DFT results

When the reaction Ru(Me-amd)(CO)2* → Ru(CO)2* + Me-amd* on Al/Ru-terminated RuAl(110) (Me-amd: N,N'-dimethylacetamidinate) is calculated with r2SCAN+rVV10//rev-vdW-DF2 (remark: the same calculation in rev-vdW-DF2 missed its lab check; only an estimate, as no saddle converged; the slab's lower magnetic state isn't used), the reaction barrier measured from the adsorbed reactant is 0.82 eV. We ran optB86b-vdW on r2SCAN geometries on a hafnium-on-palladium substitution (HfPd) in palladium silicide in P-62m, hexagonal (most favorable crystallographically distinct site) (remark: not checked against measurements; the whole cell distorts, so it may depend on the cell's size) and found that its Hf impurity formation energy, referenced to bulk Hf and bulk Pd is -0.15 eV. When an F atom (bonded to C, and to Mg of the surface; F-C 1.52 Å, F-surface Mg 2.08 Å) of intact adsorbed hexafluorobutadiene on bare MgO(100) (coverage 0.71 per nm²) is calculated with r2SCAN on r2SCAN+rVV10 geometries (remark: at best metastable, as a reacted form is lower), the ground-state partial charge on F from Bader analysis is -0.67 e, the Bader charge of F with the core hole (hole charge included) is 0.01 e and the Bader electron gain ΔN of the adsorbate in response to core ionization (overestimates the transferred charge) is 0.14. We ran r2SCAN on HSE06 geometries on C on O's site next to Si on Ga's site in β-Ga2O3 in C2/m (charge 0, spin 1/2, on the Ga site with 4 O at a mean 1.84 Å and the O site with 3 Ga at a mean 1.87 Å, about C1 symmetry, nucleus: O with 1 Si at 1.68 Å and 2 Ga at 2.05 to 2.15 Å, 2.81 Å from the atom with the most spin) (remark: in a test radical the isotropic part was over 25% off the all-electron value) and found that its isotropic ¹⁷O hyperfine constant A_iso is -8.25 MHz and its ¹⁷O anisotropic HFCC A_aniso (A∥ = A_iso + 2A_aniso) is -2.70 MHz.